Q: What does rev-vdW-DF2//r²SCAN+rVV10 give for initially bare Rh(111), after adsorbing 12.1 I per nm² (0.75 nm² cell) (remark: a rebuilt layer, which a real surface needn't reach; r2SCAN+rVV10 missed its lab check on level shifts; r2SCAN+rVV10's magnetism here may be an artefact)?
A: The work function is 5.95 eV and the change in work function from the unmodified surface is 0.51 eV.